First-principles data

## Ba6Mg2In(110) surface (Fmmm), 11.2 Å thick layer
vdW-DF3-opt1 results
calculated band gap: 0.00 eV

## yttrium scandate (R3), La on the Sc site (site 2 of 2), substitution level 1/8
DFT-HSE06 results
substitution energy: 0.40 eV

## WRhNi6 (I4/mmm)
DFT-HSE06 results
density of states within about 0.2 eV of the Fermi level: 0.357 states/eV per atom
spin polarisation near the Fermi level: -13.11 %
largest spin moment on one atom: 0.962 μB

## V6RhSi (Pm-3)
DFT-HSE06 results
density of states within about 0.4 eV of the Fermi level: 0.743 states/eV per atom

## titanium monoselenide(11-20) surface (P-6m2), 11.8 Å thick layer
optB86b-vdW results
remark: doubtful: it includes the strain energy of another functional's geometry
surface energy: 1.52 J/m2

## MgCu2SnTe4 (I-42m), In substituting for Sn, 1 in 4
DFT-r2SCAN results
lattice constant a: 6.204 Å
lattice constant c: 12.44 Å
mean distance from the doped site to its 4 nearest neighbours: 2.802 Å
change in volume per atom: -0.208 %

## Pb2SnBr6 (R-3m)
SCAN+rVV10 results
calculated widest gap near the Fermi level: 2.263 eV
calculated gap between filled and empty levels: 2.263 eV

## indium vanadate-V, W on the vanadium site, substitution level 1/4
DFT-r2SCAN results
calculated widest gap near the Fermi level: 2.003 eV
calculated gap between filled and empty levels: 0.000 eV

## BaZnTiSe4, slab model of the (100) surface, thickness ≈ 12 Å, indices referred to the ordered cell, Te substituted for the outermost Se
DFT-PBEsol results
mean distance to the nearest neighbour: 2.568 Å
height between the outermost atoms: 11.41 Å
distance from a replaced site to the nearest atom of the rest of the film: 2.594 Å

## FeCoGaSi (F-43m), neutral Ga-on-Fe antisite, supercell size: 32 atoms
DFT-r2SCAN results
remark: doubtful
mean outward shift of the defect site's first shell of neighbours: 0.106 Å
largest shift of a host atom: 0.136 Å

## Ti5Rh4Pd (P4/mmm)
r²SCAN+D3(BJ) results
energy of formation: -0.75 eV/atom

## Ga4Se3Te3 (Cm)
WC results
mean electron mass: 0.15 m_e